Simulation summary

r²SCAN run on LaMg12 [I4/mmm] finished: formation energy = -0.1 eV atom⁻¹
HSE06 run on HfTiSn2O6 [R3] finished: calculated Eg (direct) = 3.26 eV, calculated band-gap energy (incl. SOC) = 2.78 eV, density = 5.06 g/cm^3, E_hull (compound itself excluded from the hull) = 64 meV atom⁻¹
r2SCAN+rVV10 run on Ti₂ZrO [Cmmm, no. 65] finished: rigidity modulus = 100 GPa, Young modulus = 247 GPa
r²SCAN run on ZnAl2Zr7N11 [P31m] finished: density = 5.89 g/cm^3, E_hull (compound itself excluded from the hull) = 48 meV atom⁻¹, E_coh = 6.47 eV atom⁻¹, density of states at the Fermi level = 0.13 per eV per atom
r2SCAN+U run on MnSnGeO6 [P312] finished: stabilisation energy of non-collinear magnetic order with respect to the lowest-energy collinear order = 0.0 meV per magnetic atom, energy gain of noncollinear order at fixed geometry = 0.0 meV per magnetic atom, noncoplanar stabilization energy relative to the most stable coplanar or collinear spin configuration = 0.0 meV per magnetic atom, stabilization energy of the most stable spin configuration found, collinear or not, relative to the trial's own configuration = 0.0 meV per magnetic atom, net magnetisation per magnetic atom with non-collinear spins allowed = 0.00 Bohr magnetons, magnetisation with non-collinear order allowed = 0.00 T
r²SCAN run on Zn₃Li [P6₃/mmc, no. 194] finished: incompressibility = 69 GPa
r2SCAN, of the electrons alone, at long wavelengths run on NaBi3S5 [P-1] finished: Δn = 0.426, optical index n = 3.143
r²SCAN run on FeSbAs [Pmn2₁, no. 31] finished: magnetic moment = 0.0 Bohr magnetons per atom
r²SCAN run on WSn₄O₁₁ [P1̄, no. 2] finished: formation energy = -1.9 eV atom⁻¹
r²SCAN run on In₄CoCa [Pmma, no. 51] (remark: the magnetic order is undecided) finished: magnetic moment = 0.0 Bohr magnetons per atom
r2SCAN+rVV10 run on AlZnMgBiTe₂ [P3m1, no. 156], (011̄3) facet finished: specific surface energy = 0.5 J/m²
r2SCAN+rVV10 run on Cs₃AsTe₃ [P2₁3, no. 198] finished: incompressibility = 10 GPa